First-principles data

[r2SCAN] lutetium oxychloride (space group Amm2): electronic contribution to the dielectric constant from r2SCAN = 3.47
[r2SCAN] Na2CdSe2 (space group P2_1/m): electronic contribution to the dielectric constant from r2SCAN = 4.84
[r2SCAN] Mg3H(BH4)5 (space group Cc): electronic contribution to the dielectric constant from r2SCAN = 2.26
[r2SCAN] TeOF2 (space group P4_1): electronic contribution to the dielectric constant from r2SCAN = 3.23
[r2SCAN] CdSnSeBr2 (space group Cmcm): electronic contribution to the dielectric constant from r2SCAN = 6.08
[r2SCAN] cubic rubidium perchlorate (space group F-43m): electronic contribution to the dielectric constant from r2SCAN = 2.07
[r2SCAN] TlCuThSe3 (space group Cmcm): electronic contribution to the dielectric constant from r2SCAN = 7.39
[r2SCAN] K2CuRhCl6 (space group P4/mnc): electronic contribution to the dielectric constant from r2SCAN = 6.93
[r2SCAN] NaSbSe2 (space group C2/c): electronic contribution to the dielectric constant from r2SCAN = 8.72
[r2SCAN] SrCuSeF (space group P4/nmm): electronic contribution to the dielectric constant from r2SCAN = 5.33
[r2SCAN] lithium sodium carbonate (space group P1): electronic contribution to the dielectric constant from r2SCAN = 2.27
[r2SCAN] La2MgBi2I2 (space group R-3m): electronic contribution to the dielectric constant from r2SCAN = 8.48
[r2SCAN] Be7Se4S3 (space group P6_3): electronic contribution to the dielectric constant from r2SCAN = 5.38
[r2SCAN] barium thorate (space group R-3c): electronic contribution to the dielectric constant from r2SCAN = 4.00
[r2SCAN] Pb2MgTeO6 (space group Fm-3m): electronic contribution to the dielectric constant from r2SCAN = 5.11
[r2SCAN] Rb3CuC4 (space group I-4m2): electronic contribution to the dielectric constant from r2SCAN = 2.82
[r2SCAN] KBr·2H2O (space group I-42d): electronic contribution to the dielectric constant from r2SCAN = 2.33
[r2SCAN] K3Bi2O2F5 (space group I4/mmm): electronic contribution to the dielectric constant from r2SCAN = 2.98
[r2SCAN] KAgTe (space group P63/mmc): electronic contribution to the dielectric constant from r2SCAN = 6.68
[r2SCAN] BaSi2S5 (space group Fd-3m): electronic contribution to the dielectric constant from r2SCAN = 4.29
[r2SCAN] Cu4NbS4Cl (space group I-4): electronic contribution to the dielectric constant from r2SCAN = 8.01
[r2SCAN] Na3PSe4 (space group P-421c): electronic contribution to the dielectric constant from r2SCAN = 4.65
[r2SCAN] LiGaSi2O6 (space group C2/c): electronic contribution to the dielectric constant from r2SCAN = 2.92
[r2SCAN] Cs2KSbBr6 (space group Fm-3m): electronic contribution to the dielectric constant from r2SCAN = 3.16